DFT results

| formula | symmetry | system | functional | result |
|---|---|---|---|---|
| Ge₆SnSe₈ | R3̄, #148 | sheet, 2 layers thick | SOGGA | electron affinity (EA) 4.7 eV |
| iron bismuth fluoride (FeBi₂F₈) | C2/m, #12 | - | revPBE0 | maximum local spin moment 3.744 μ_B |